First-principles data

Sb1 Te4 (12-35) surface [R-3m, No. 166] by r2SCAN+rVV10 -> surface formation energy 0.2 J/m^2
Al1 C1 Li1 [F-43m, No. 216] by r²SCAN -> D_calc 2.61 g/cm^3, decomposition energy (negative if stable) 30 meV per atom, E_coh 4.47 eV/atom
ScGa2RhO6 [P-1] by G0W0 with spin-orbit coupling -> calculated VBM–CBM gap 3.1 eV
rock-salt PbTe [Fm-3m, No. 225] by perturbation theory (r2SCAN) -> electronic contribution to the dielectric constant as entered in AMSET 23.5
Ge1 In1 P1 [Pmn2_1, No. 31] by r2SCAN+rVV10 -> shear modulus 39 GPa, elastic modulus (E) 100 GPa
Sn2Sb [P-3m1] by r2SCAN+rVV10 -> total magnetic moment per atom 0.0 μB/atom
As1 Gd1 O1 [Amm2, No. 38] by r²SCAN -> E_form -2.5 eV/atom
Mg3 Rb2 Te4 [Pm, No. 6] by r2SCAN+rVV10 -> total magnetic moment per atom 0.0 μB/atom
Bi2 S4 Sn1 [Pnma, No. 62] by r2SCAN with the gap of HSE06, with independent particles -> thin-film extinction coefficient (k) at λ = 365 nm 2.44, optical constant n of the film at a wavelength of 365 nm 4.08
Ta9Co8CuGa2Ge7 [I-4m2] by HSE -> calculated smallest direct band-gap energy E_g,dir 0.76 eV
Ag3 Al1 Lu2 Sc2 [P-4m2, No. 115] by GGA-PBEsol -> D_calc 8.00 g/cm^3, decomposition energy (negative if stable) 30 meV per atom, DOS at the Fermi level 0.67 per eV per atom
Al1 I2 Pt5 [I4/mmm, No. 139] by r2SCAN+D4 -> shear modulus 27 GPa, elastic modulus (E) 70 GPa
Ba1 Cu2 O4 [C2/m, No. 12] by r2SCAN+U -> E_form -1.4 eV/atom
MgNb2O6 [Pbcn], (211) surface by r²SCAN -> surface formation energy 1.1 J/m^2
Cu2Zn3O5 [I-4m2], temperature: 300 by Boltzmann equation in the hybrid HSE06 (remark: without scattering by spins) -> mean phonon thermal conductivity at 300 K from Boltzmann transport with the HSE06 hybrid functional 27.06 W m⁻¹ K⁻¹, phonon thermal conductivity κ_ph in the direction where it is lowest, from the Boltzmann equation with HSE06 at 300 K 12.72 W m⁻¹ K⁻¹, κ_ph anisotropy ratio (max/min, 300 K, HSE06-BTE) 2.69
In4 S3 [Cmc2_1, No. 36], temperature: 600, bands: hse06, carriers: holes, doping: 19 by AMSET without the carriers' screening of phonons (r2SCAN's bands fitted to HSE06's, with spin-orbit coupling) -> S (AMSET, p = 10¹⁹ cm⁻³, T = 600 K) 325 μV/K, peak thermoelectric power factor (PF) for holes calculated with AMSET at 600 K 6.6 μW/(cm K²), p-type PF_max (AMSET, best axis, 600 K) 11.7 μW/(cm K²), thermoelectric power factor (PF) anisotropy ratio, best/worst axis, with hole doping optimized for the best axis (AMSET, T = 600 K) 10.8, ZT_max (p-type, T = 600 K, κ_ph assumed) 0.26